DFT results

We ran HSE06+BSE on Be2Zn2Se3S in Cm and found that its refractive index at 589 nm with excitons is 2.694.
We ran HSE06+BSE on NaBaSF in P4/nmm (uniaxial strain ε = +1.2% along [001]) and found that its refractive index at 589 nm with excitons is 2.117.
When BaZrO3 (barium zirconate) in R-3c is calculated with G0W0+BSE, the refractive index at 589 nm with excitons is 2.186.
Experimentally, unstrained SiC (6H, P63mc) has a refractive index of 2.7. We ran G0W0+BSE on moissanite-6H (silicon carbide) (ε_biax = +0.8% in the (0001) plane) and found that its refractive index at 589 nm with excitons is 2.621.
We ran G0W0+BSE on La2SSeH2 in P-3m1 (fixed Y2SSeH2 cell) and found that its refractive index at 589 nm with excitons is 2.830.
We ran HSE06+BSE on Mg2ZnO3 in I4/mmm (16 GPa) and found that its refractive index at 589 nm with excitons is 1.861.
We ran HSE06+BSE on GaAl4N5 in Immm (+3% uniaxial strain along [010]) and found that its refractive index at 589 nm with excitons is 2.365.
We ran HSE06+BSE on zinc-blende beryllium sulfide (ε_biax = +1% in the (111) plane) and found that its refractive index at 589 nm with excitons is 2.495.
We ran HSE06+BSE on K2LuGaO4 in P2/m (fixed K2LuInO4 cell) and found that its refractive index at 589 nm with excitons is 2.029.
We ran G0W0+BSE on MgSnO3 (magnesium metastannate) in R-3c and found that its refractive index at 589 nm with excitons is 2.038.
We ran HSE06+BSE on Ba2ZrSnO6 in Fm-3m and found that its refractive index at 589 nm with excitons is 2.156.
We ran HSE06+BSE on ordered Sn0.2Si0.8C in P3m1 and found that its refractive index at 589 nm with excitons is 2.745.
We ran HSE06+BSE on tetragonal silicon disulfide and found that its refractive index at 589 nm with excitons is 2.495.
When Fr2BaSrF6 in Fm-3m (ε_biax = +1% in the (111) plane) is calculated with HSE06+BSE, the refractive index at 589 nm with excitons is 1.563.
We ran G0W0+BSE on MgC2 (magnesium acetylide) in P42/mnm and found that its refractive index at 589 nm with excitons is 2.057.
When Hf3ZrO8 in I-42m is calculated with HSE06+BSE, the refractive index at 589 nm with excitons is 2.250.
In experiments on unstrained YAlO3 (Pnma), the refractive index is 1.97 (mean index). When YAlO3 (yttrium orthoaluminate) in Imma (uniaxial strain ε = -1% along [100]) is calculated with HSE06+BSE, the refractive index at 589 nm with excitons is 2.065.
We ran G0W0+BSE on ordered In1.5Al0.5O3 in P-6m2 ([11-20] axis strained by +1.6%, remaining dimensions unchanged) and found that its refractive index at 589 nm with excitons is 2.008.
When BeZn3S3Se in R3m is calculated with HSE06+BSE, the refractive index at 589 nm with excitons is 2.625.
We ran HSE06+BSE on Ga2AlN3 in I-4m2 and found that its refractive index at 589 nm with excitons is 2.365.
When Ca3MgO4 in Cmmm (uniaxial strain ε = -1.6% along [001]) is calculated with HSE06+BSE, the refractive index at 589 nm with excitons is 2.012.
As measured, ZrO2 (tetragonal, P42/nmc) has a refractive index of 2.05 (film, visible region, approximate). When t-zirconia (under +4.5% shear between [100] and [001]) is calculated with HSE06+BSE, the refractive index at 589 nm with excitons is 2.333.
When YScGe2O7 in C2 is calculated with HSE06+BSE, the refractive index at 589 nm with excitons is 1.939.
We ran HSE06+BSE on RbHS in Cmcm (at 3 GPa, started as Ama2) and found that its refractive index at 589 nm with excitons is 1.997.
Measurements on unstrained MgO (Fm-3m) find a refractive index of 1.74 (at 589 nm). When MgO in Fm-3m (+2.25% uniaxial strain along [111], other dimensions held) is calculated with HSE06+BSE, the refractive index at 589 nm with excitons is 1.858.
As measured, unstrained C (diamond, Fd-3m) has a refractive index of 2.4173 (at 589 nm, 298 K). When cubic diamond (carbon) ([111] axis strained by +2.4%, remaining dimensions unchanged) is calculated with HSE06+BSE, the refractive index at 589 nm with excitons is 2.517.
We ran HSE06+BSE on ordered Ba0.75Sr0.25O in Pm-3m (under +1.5% shear between [110] and [001]) and found that its refractive index at 589 nm with excitons is 2.074.
We ran G0W0+BSE on ordered In0.25Al0.75N in P3m1 (fixed GaAl3N4 cell) and found that its refractive index at 589 nm with excitons is 2.269.
When Ruddlesden-Popper Ba2ZrO4 in I4/mmm (under +6.75% shear between [110] and [001]) is calculated with HSE06+BSE, the refractive index at 589 nm with excitons is 2.171.
We ran HSE06+BSE on CdSO4 (cadmium sulfate) in Cmcm (fixed CaSO4 cell) and found that its refractive index at 589 nm with excitons is 1.824.
When BaCa2MgSi2O8 in P-3 is calculated with HSE06+BSE, the refractive index at 589 nm with excitons is 1.879.
We ran HSE06+BSE on KAlSe2 in C2 and found that its refractive index at 589 nm with excitons is 2.164.